Dy$_6$Ni$_2$Ga (No. 71)
functional: DFT (r2SCAN)
width of the hyperbolic range of photon energy: 0.00 eV
chroma C*: 4
lightness L*: 79
redness a*: 1
yellowness b*: 4
least plasma energy over polarisations: 1.54 eV

Th$_2$GeBr$_2$ (No. 166)
functional: DFT (r2SCAN)
width of the hyperbolic range of photon energy: 1.04 eV
chroma C*: 9
lightness L*: 54
redness a*: 7
yellowness b*: -6
least plasma energy over polarisations: 0.13 eV

LaIr (No. 194)
functional: DFT (r2SCAN)
width of the hyperbolic range of photon energy: 0.00 eV
chroma C*: 3
lightness L*: 74
redness a*: -3
yellowness b*: 0.0
least plasma energy over polarisations: 3.18 eV

ordered GeTe$_{0.5}$Se$_{0.5}$ (No. 6)
functional: r2SCAN+rVV10
width of the hyperbolic range of photon energy: 0.00 eV
chroma C*: 3
lightness L*: 84
redness a*: -2
yellowness b*: 2
share of sunlight that a flat surface absorbs: 40 %